First-principles data

Crystal; Symmetry; System; Method; Remark; Result; experimental value
Zn2As2O7; C2/m; with the lattice vectors of Zn2V2O7; SCAN; -; calculated smallest direct gap 2.350 eV; -
Li2RhPtGa4; R-3m; (0001) biaxial strain, ε = -1%; DFT (PBE); -; strain normal to the (0001) plane 0.720 %; -
AgCrSe2; R3m; (0001) biaxial strain, ε = -0.5%; PBE0; -; largest spin moment on one atom 3.009 μB; unstrained AgCrSe2 (R3m): ordered moment = 2.7 μB (for Cr, neutron diffraction)
ordered PbS0.375Se0.625; Pmm2; -; MACE-MPA-0 (machine-learned potential); -; energy of formation -0.6 eV/atom; -
LaLuAl2O6; P-3m1; -; DFT (r2SCAN); -; hole mass (harmonic mean over directions) 2.058 m_e; -
Fe3Sn; P63/mmc; in the ferromagnetic phase; DFT (r2SCAN); doubtful: it includes the strain energy of another functional's geometry; energy of formation 0.1 eV/atom; -
Ta3Nb3CN5; Cm; -; DFT (PBE); -; volume 11 Å³/atom; -
Hf2Ru5N7; C2/m; -; rev-vdW-DF2; -; calculated band gap 0.0 eV; -
SnSrTi2O6; Fm-3m; -; DFT-LDA; -; volume 12 Å³/atom; -
thortveitite-type In2Ge2O7; -; +1.2% [001] uniaxial strain; DFT (PBEsol); -; "longest distance from In to its first shell of neighbours 2.216 Å; mean transverse strain -0.407 %"; -
Hf2ZrN2; R-3m; (10-10) biaxial strain, ε = -2.4%; PET-OMAD-S (machine-learned potential); -; "energy relative to the unstrained cell 19.97 meV/atom; mean in-plane stress, positive in tension -10.08 GPa"; -
TiSnO4; Pnc2; -1.6% uniaxial strain along [010]; PET-MAD-S 1.6 (machine-learned potential); -; "energy relative to the unstrained cell 1.440 meV/atom; uniaxial stress, positive in tension -2.567 GPa"; -
Sc2GeSiO7; Cm; (001) biaxial strain, ε = -3%; MACE-MPA-0+D3(BJ) (machine-learned potential); -; "energy relative to the unstrained cell 12.72 meV/atom; mean in-plane stress, positive in tension -5.812 GPa"; -
AlNO4; P21; -; DFT (PBEsol); -; shortest distance from Al to another atom 1.765 Å; -
Ga6TeSe2S3; -; two-dimensional crystal; DFT-LDA; doubtful; electron affinity 4.5 eV; -
TiWN2; P4/mmm; -; DFT (r2SCAN); -; density of states within about 0.2 eV of the Fermi level 0.490 states/eV per atom; -